Calculated properties

PBE run on Mg3S2Se2Zn (space group I4/mmm), ε_[100] = +1.5%, uniaxial (remark: doubtful: the gap is so narrow that the bands may be inverted) finished: mean electron effective mass = 0.25 m_e
PBE run on CdHg2Se8Zn5 (space group Pm), in the CdHg2Zn5S8 lattice finished: mean electron effective mass = 0.12 m_e
PBEsol run on Cu2InO4Sc (space group P312) finished: mean electron effective mass = 0.59 m_e
revPBE+U run on O9Sr3Ti2Zr (space group P4/mmm) finished: mean electron effective mass = 0.74 m_e
r2SCAN run on Al2GaO6Sc (space group P-3m1) finished: mean electron effective mass = 0.46 m_e
r2SCAN run on LuO7ScSi2 (space group C2/m), C2 ordered phase, 67% dissimilar pairs finished: mean electron effective mass = 2.29 m_e
PBEsol run on CsCl-type TlBr (space group Pm-3m) finished: mean electron effective mass = 0.17 m_e; vs measured: electron mass 0.52 m_e (polaron mass, low temperature, cyclotron resonance)
PBEsol run on Mg4O7Te (space group F-43m) finished: mean electron effective mass = 0.29 m_e
PBEsol run on MoO6W (space group P4cc), -2.25% equibiaxial strain in (001), other strain components zero (remark: doubtful) finished: mean electron effective mass = 0.26 m_e
r2SCAN run on KSrHfBiO6 (space group F-43m) finished: mean electron effective mass = 0.37 m_e
TPSS run on La2LuAlO6 (space group C2/m) finished: mean electron effective mass = 0.99 m_e
WC run on scheelite SrWO4 (space group I41/a) finished: mean electron effective mass = 2.67 m_e
PBE run on AlAs2Ga (space group P3m1), (0001)-plane biaxial strain: +0.75% finished: mean electron effective mass = 0.07 m_e
PBEsol run on Ga5InN6 (space group R3) finished: mean electron effective mass = 0.12 m_e
PBEsol run on tin carbide (space group R3m) finished: mean electron effective mass = 0.08 m_e
r2SCAN run on rutile germania finished: mean electron effective mass = 0.26 m_e
PBEsol run on SnO2 (space group P3121), -0.5% biaxial strain in the (10-10) plane finished: mean electron effective mass = 0.32 m_e; vs measured: unstrained SnO2 (P42/mnm): electron mass 0.3 m_e (density-of-states)
PBE+D3(BJ) run on B4N3P (space group R-3m), +3% shear strain between [1-100] and [11-20] finished: mean electron effective mass = 0.65 m_e
PBE run on BiNaO6Zr2 (space group P4mm) finished: mean electron effective mass = 0.94 m_e
PBEsol run on TaNb2VO10 (space group Pm), +1% uniaxial strain along [010] finished: mean electron effective mass = 1.82 m_e
RPBE run on yttrium niobate (space group P2/c) finished: mean electron effective mass = 2.28 m_e
PBE run on In3O6Sc (space group R3) finished: mean electron effective mass = 0.27 m_e
PBEsol run on Hf2O6Th (space group C2/m) (remark: doubtful) finished: mean electron effective mass = 2.16 m_e
LAK run on InN4Sc3 (space group R-3m), (0001)-plane biaxial strain: -3% finished: mean electron effective mass = 0.44 m_e